## Ru2Ni3PtAl6 (P4/mmm)
r²SCAN+SOC results
density of states within about 0.4 eV of the Fermi level: 0.357 states/eV per atom

## W2Ir3Zn (No. 123), Ga substitutional on Zn, 1 in 4
r2SCAN results
substitution energy: -0.46 eV

## Mn5Si3 (No. 193)
HSE06 results
remark: doubtful: a missing or small moment may come from starting with too little spin, or none
density of states within about 0.4 eV of the Fermi level: 0.350 states/eV per atom

## TiTa2AlC2 (No. 194), neutral vacant Ta site, 48-atom cell, from the pure elements
GAM results
remark: doubtful: it includes the strain energy of another functional's geometry
formation energy: 5.04 eV